DFT results

Crystal & Symmetry & Case & Functional & Distance from the C atom to its nearest neighbour, As (charge +1) [Å] & Displacement of the C atom from the lattice site (charge +1) [Å] & Distance from the C atom to its nearest neighbour, As (charge 0) [Å] & Displacement of the C atom from the lattice site (charge 0) [Å] & Distance from the C atom to its nearest neighbour, As (charge -1) [Å] & Displacement of the C atom from the lattice site (charge -1) [Å] \\
\hline
cubic ordered Ga0.875Al0.125As & F-43m & Ga-site C, alloy with ordered site occupancy, 4a crystallographic site with 4 adjacent arsenic atoms, 2.46 Å away on average & r2SCAN & 2.11 & 0.02 & 2.13 & 0.02 & 1.99 & 1.08 \\